Calculated properties

According to HSE, GdRhTe (space group F-43m) has a calculated band gap of 0.8 eV.
At the HSE level, C<sub>10</sub>H<sub>10</sub>N<sub>2</sub>O<sub>8</sub> (space group P-1) shows a calculated band gap of 3.5 eV.
At the r²SCAN level, Fe<sub>8</sub>As (space group I4/mmm) shows a calculated band gap of 0.0 eV.
At the HSE level, KReO<sub>2</sub>F<sub>4</sub> (space group P-42<sub>1</sub>m) shows a calculated band gap of 5.1 eV.
At the HSE level, Gd<sub>3</sub>AlO<sub>6</sub> (space group Cmc2<sub>1</sub>) shows a calculated band gap of 5.8 eV.
According to HSE, Ca<sub>2</sub>PtZn<sub>4</sub>Ge<sub>3</sub> (space group P-4m2) has a calculated band gap of 0.0 eV.
At the HSE level, Na<sub>2</sub>MnFe<sub>2</sub>(PO<sub>4</sub>)<sub>3</sub> (space group C2/c) shows a calculated band gap of 1.1 eV.
At the r²SCAN level, TaPt6Ag (space group P4/mmm) shows a calculated band gap of 0.0 eV.